compound  system  method  remark  O K-edge XANES onset energy at σ = 0.25 Mb [eV]  center of mass of the O K-edge XAS spectrum between 528 and 548 eV [eV]  E$_{peak}$ (O K-edge XAS, peak 1 of 3) [eV]  O K-edge NEXAFS peak energy (2nd peak out of 3) [eV]  energy of the 3rd of 3 peaks in the O K-edge XAS spectrum [eV]
amorphous InGaZnO4  O atom (neighbours Ga at 1.82 Å (which has 4 O), Ga at 1.84 Å (5 O), Zn at 2.10 Å (4 O)), defect-free, quenched sample 2, 1 eV broadening, energy scale calibrated to ZnO's measured peak  r2SCAN with a full core hole  such values missed their lab check; a learned potential made the glass  532.55  538.50  534.7  538.2  542.1